Hf2Si2SeS [P4mm], on the lattice of Hf2Ge2SeS by r2SCAN+SOC -> calculated band gap 0.00 eV